{"formula": "AuIn", "sg": "P4/mmm", "xc": "PBEsol+D3(BJ)", "density of states within about 0.2 eV of the Fermi energy [states/eV per atom]": 0.276, "mean magnitude of the group velocity on the Fermi surface [10⁵ m/s]": 13.03}
{"formula": "monoclinic AlBGa₂N₄", "sg": "Pm, #6", "xc": "optB88-vdW", "directionally averaged hole effective mass (harmonic mean) [m_e]": 0.584}
{"formula": "MoVS3Te", "sg": "P3m1", "case": "+2.4% biaxial strain in the (0001) plane", "xc": "DFT-LDA", "maximum atom-resolved spin moment [μ_B]": 0.305}
{"formula": "rock-salt CTa", "case": "at 7.5 GPa", "xc": "DFT (PBE)", "remark": "without LO-TO splitting", "highest phonon wavenumber at q = 0 (without LO–TO splitting) [cm-1]": 564}